Simulation summary

1. C18H15CrNO3 in P-1, Cl on O's site, site 2i at 0.41 0.1 0.03: DD-RSH-CAM (+/0) donor level above the valence band 2.29 eV, donor ionization energy (+/0) 3.47 eV, acceptor ionization energy (0/-) 5.01 eV, (0/-) acceptor level below the conduction band 0.75 eV